First-principles data

When the reaction Mo(C6H6)2 → C12H11Mo* + H* (by C-H scission, on the surface's metal atoms) at a full inhibitor layer of bis(dimethylamino)dimethylsilane (bound by SiMe2(NMe2)2 → SiC4H12N* + C2H6N*; 1.1 per nm²), less one molecule per cell, on clean TiN(100) surface (supercell area of 1.78 nm²) is calculated with r²SCAN+rVV10 (remark: not checked against measurements; a structure isn't fully relaxed; its electronic state is in doubt), the transition-state level, with the zero of energy at the separated reactants is 0.63 eV, the shift of the transition-state energy by the inhibitor, inhibited less uninhibited surface, each at its best site is 0.31 eV and the reaction energy before product desorption, relative to the separated reactants is -0.53 eV.
We ran ωB97M-V//r²SCAN+rVV10 on the reaction O-[C3H9Si]* + MoO2Cl2 → O-MoOCl2(O[C3H9Si])* at a full inhibitor layer of (dimethylamino)trimethylsilane (bound by SiMe3(NMe2) + H* → SiC3H9* + C2H7N; 3.4 per nm²), less one molecule per cell, on amorphous TiO₂ with 4.1 OH/nm² (supercell area of 1.46 nm²) (remark: not checked against measurements; one patch of a glass that a learned potential made) and found that its transition-state level, with the zero of energy at the separated reactants is 0.92 eV, its Ea from the adsorbed state is 1.82 eV and its reaction energy before product desorption, relative to the separated reactants is -0.83 eV.
We ran optB88-vdW//r²SCAN+rVV10 on the reaction MoF6 → MoF5* + F* at a full inhibitor layer of trimethoxy(propyl)silane (bound by Si(nPr)(OMe)3 + H* → SiC5H13O2* + CH4O; 2.8 per nm²), less one molecule per cell, on amorphous SiO2 with 4.1 OH per nm² (1.45 nm² cell) (remark: not checked against measurements; an unconfirmed saddle; one patch of a glass that a learned potential made; the slab has a lower form) and found that its transition-state level, with the zero of energy at the separated reactants is 0.15 eV and its Ea from the adsorbed state is 0.84 eV.
When the reaction O-H* + MoO2Cl2 → O-MoO2Cl* + HCl at a full inhibitor layer of tris(dimethylamino)(methyl)silane (bound by SiMe(NMe2)3 + H* → SiC5H15N2* + C2H7N; 1.8 per nm²), less one molecule per cell, on amorphous Al₂O₃ with 7.2 OH/nm² (supercell area of 1.11 nm²) is calculated with rev-vdW-DF2//r²SCAN+rVV10 (remark: not checked against measurements; one patch of a glass that a learned potential made; other bonds change too; the slab has a lower form), the transition-state level, with the zero of energy at the separated reactants is -0.85 eV, the Ea from the adsorbed state is 0.38 eV, the reaction energy before product desorption, relative to the separated reactants is -1.41 eV and the reaction energy from the separated reactants to the separated products is -0.70 eV.
We ran optB88-vdW//r²SCAN+rVV10 on the reaction Hf(NEtMe)4 → C12H31HfN4* + H* (by C-H scission; Hf(NEtMe)4 = tetrakis(ethylmethylamido)hafnium) at a full inhibitor layer of butylphosphonic acid (bound by BuPO3H2 → PC4H10O3* + ½ H2; 5.4 per nm²), less one molecule per cell, on bare W(110) (1.48 nm² cell) (remark: not checked against measurements; a higher saddle may lie on the way; an unconfirmed saddle; the reference layer relaxed to a lower form) and found that its transition-state level, with the zero of energy at the separated reactants is 1.80 eV, its Ea from the adsorbed state is 2.77 eV and its shift of the transition-state energy by the inhibitor, inhibited less uninhibited surface, each at its best site is 4.52 eV.
When the reaction HfCl4 → HfCl3* + Cl* at a full inhibitor layer of bis(dimethylamino)dimethylsilane (bound by SiMe2(NMe2)2 + H* → SiC4H12N* + C2H7N; 1.7 per nm²), less one molecule per cell, on amorphous HfO₂ with 6.7 OH/nm² (supercell area of 1.19 nm²) is calculated with rev-vdW-DF2//r²SCAN+rVV10 (remark: not checked against measurements; one patch of a glass that a learned potential made), the transition-state level, with the zero of energy at the separated reactants is -1.47 eV, the Ea from the adsorbed state is 0.31 eV, the shift of the transition-state energy by the inhibitor, inhibited less uninhibited surface, each at its best site is 0.29 eV and the reaction energy before product desorption, relative to the separated reactants is -1.81 eV.
We ran rev-vdW-DF2//r²SCAN+rVV10 on the reaction RuO4 → RuO3* + O* at a full inhibitor layer of methanesulfonic acid (bound by MeSO3H → CH3SO3* + ½ H2; 5.7 per nm²), less one molecule per cell, on clean ruthenium (0001) surface (supercell area of 1.57 nm²) (remark: not checked against measurements; from a constrained structure, not a true saddle; the inhibitors move aside, over an unknown barrier) and found that its transition-state level, with the zero of energy at the separated reactants is -1.83 eV and its shift of the transition-state energy by the inhibitor, inhibited less uninhibited surface, each at its best site is 2.70 eV.
When the reaction N-H* + MoO2Br2 → N-MoO2Br* + HBr at a full inhibitor layer of acetylacetone (enol) (bound by Hacac + NH2* → C5H7O2* + NH3; 3.4 per nm²) on amorphous Si3N4 with 4.3 NH2 and 4.3 NH per nm² (1.16 nm² cell) is calculated with rev-vdW-DF2//r²SCAN+rVV10 (remark: not checked against measurements; a higher saddle may lie on the way; an unconfirmed saddle; its edge-sharing tetrahedra may be unusually reactive; one patch of a glass that a learned potential made; the slab has a lower form), the transition-state level, with the zero of energy at the separated reactants is 1.63 eV, the Ea from the adsorbed state is 2.45 eV and the shift of the transition-state energy by the inhibitor, inhibited less uninhibited surface, each at its best site is 2.37 eV.
When the reaction HfCl4 → HfCl3* + Cl* at a full inhibitor layer of acetic acid (bound by AcOH + OH* → C2H3O2* + H2O; 5.7 per nm²), less one molecule per cell, on wurtzite CoO(0001) with 5.7 bridging OH per nm² (a model of native cobalt oxide) (supercell area of 1.40 nm²) is calculated with optB88-vdW//r²SCAN+rVV10 (remark: not checked against measurements; from a constrained structure, not a true saddle; this method nearly closes the oxide's gap), the transition-state level, with the zero of energy at the separated reactants is -1.62 eV, the Ea from the adsorbed state is 0.45 eV and the shift of the transition-state energy by the inhibitor, inhibited less uninhibited surface, each at its best site is 0.93 eV.
When the reaction Ge-S + H2O → Ge-OH + H-S of one molecule with one Ge-S bond in non-crystalline GeS₂ (for one representative 2.22 Å Ge–S bond, attacked Ge coordinated by 4 S, leaving S by 2 Ge, Ge–S–Ge angle 100°) is calculated with r²SCAN on r²SCAN+rVV10 geometries (remark: barely checked against measurements; a learned potential made the glass; probably about 0.2 eV too low, to judge by coupled cluster on molecules; a higher saddle may lie on the way), the ΔE‡ (relative to the separated gas molecule and glass) is 0.89 eV and the activation barrier ΔE‡ referenced to the molecule's most stable precursor state at the bond is 1.01 eV.
When the reaction Mg-O + HF → Mg-F + H-O of one molecule with one Mg-O bond in non-crystalline MgSiO₃ (at one 2.02 Å bond picked for a low product, with the attacked Mg bonded to 5 O, and the leaving O to 1 Si and 2 Mg at angles of 91° and 137° to the bond) is calculated with r²SCAN+rVV10 (remark: barely checked against measurements; a learned potential made the glass; other bonds change too; probably about 0.2 eV too low, to judge by coupled cluster on molecules; the search is unsure in glasses with a metal; a higher saddle may lie on the way; counted from a lower form of the glass), the ΔE‡ (relative to the separated gas molecule and glass) is -0.14 eV.
We ran r²SCAN on r²SCAN+rVV10 geometries on the reaction Si-H + CH3OH → Si-OCH3 + H2 of one molecule with one Si-H bond in non-crystalline SiCN hydrogenated to 39 at.% H (cell formula Si₃₆N₂₂C₂₈H₅₄) (for one reaction site picked to give a low-energy transition state, where H bonded to 1 Si is displaced from Si bonded to 2 H, 1 N and 1 C, breaking a 1.5 Å bond) (remark: barely checked against measurements; the glass is a bond-switching model; probably about 0.2 eV too low, to judge by coupled cluster on molecules) and found that its ΔE‡ (relative to the separated gas molecule and glass) is 1.23 eV and its activation barrier ΔE‡ referenced to the molecule's most stable precursor state at the bond is 1.53 eV.